Computed values

With DFT (PBEsol), we obtain for BiTi<sub>2</sub>V (P4/mmm) an electronic DOS in a window of about ±0.2 eV centered on the Fermi energy of 0.893 states/eV per atom, a ⟨v<sub>F</sub>⟩ of 2.898 10⁵ m/s, a G<sub>H</sub> of 53.62 GPa, a VRH Young's modulus of 140.9 GPa, an elastic modulus C<sub>11</sub> of 197.6 GPa and an elastic modulus C<sub>12</sub> of 99.42 GPa.
Calculations on CuSiSr (P-6m2) (using the SrGaSi cell parameters) with WC yield an electronic DOS in a window of about ±0.2 eV centered on the Fermi energy of 0.618 states/eV per atom and a ⟨v<sub>F</sub>⟩ of 4.806 10⁵ m/s.
Calculations on C<sub>3</sub>TaW<sub>3</sub>Zr<sub>2</sub> (P3m1) with HSEsol yield an electronic DOS in a window of about ±0.2 eV centered on the Fermi energy of 0.349 states/eV per atom.
With DFT (PBEsol), we obtain for MoNb<sub>3</sub>Ta<sub>2</sub> (Amm2) an electronic DOS in a window of about ±0.2 eV centered on the Fermi energy of 1.154 states/eV per atom, a G<sub>H</sub> of 47.19 GPa, a VRH Young's modulus of 131.5 GPa, a direction-averaged Drude plasma frequency of 7.355 eV, an orientationally averaged ρλ figure of merit of 5.392 10⁻¹⁶ Ω m² and a Poisson's ratio ν<sub>H</sub> in the Hill approximation of 0.393.
With DFT (r2SCAN), we obtain for Al<sub>4</sub>RuSc<sub>5</sub> (P4/mmm) an electronic DOS in a window of about ±0.2 eV centered on the Fermi energy of 0.369 states/eV per atom.
With DFT (r2SCAN), we obtain for Si<sub>4</sub>Ta<sub>2</sub>TiW (Pmm2) an electronic DOS in a window of about ±0.2 eV centered on the Fermi energy of 0.402 states/eV per atom.
Calculations on PtRu (P4/mmm) (sheared by +3.6% between the [100] and [001] axes) with SCAN yield an electronic DOS in a window of about ±0.2 eV centered on the Fermi energy of 1.208 states/eV per atom, a ⟨v<sub>F</sub>⟩ of 5.272 10⁵ m/s, a total energy per atom referenced to zero strain of 13.04 meV atom⁻¹ and a shear component of the stress tensor of 8.209 GPa.
With r2SCAN+rVV10, we obtain for Se<sub>3</sub>SnTe<sub>3</sub>Zr<sub>2</sub> (P3m1) (remark: doubtful) an electronic DOS in a window of about ±0.2 eV centered on the Fermi energy of 0.178 states/eV per atom.
Calculations on HfInSSe (R3m) with optB88-vdW yield an electronic DOS in a window of about ±0.2 eV centered on the Fermi energy of 0.457 states/eV per atom and a ⟨v<sub>F</sub>⟩ of 4.901 10⁵ m/s.
Calculations on Co<sub>2</sub>Mo (Immm) (+1% isotropic strain within the (001) plane) with DFT (PBEsol) yield an electronic DOS in a window of about ±0.2 eV centered on the Fermi energy of 1.302 states/eV per atom, a ⟨v<sub>F</sub>⟩ of 2.774 10⁵ m/s, a spin polarization around the Fermi energy of -35.46 %, a maximum spin magnetic moment on a single atom of 0.606 μ_B, a total energy per atom referenced to zero strain of 3.545 meV atom⁻¹ and an average in-plane stress (tensile positive) of 4.740 GPa.
With r2SCAN+rVV10, we obtain for Cd<sub>4</sub>Se<sub>4</sub>SnTe (R3m) an electronic DOS in a window of about ±0.2 eV centered on the Fermi energy of 0.126 states/eV per atom.
With optB88-vdW, we obtain for Au<sub>2</sub>GeSb (R-3m) an electronic DOS in a window of about ±0.2 eV centered on the Fermi energy of 0.443 states/eV per atom and a ⟨v<sub>F</sub>⟩ of 10.43 10⁵ m/s.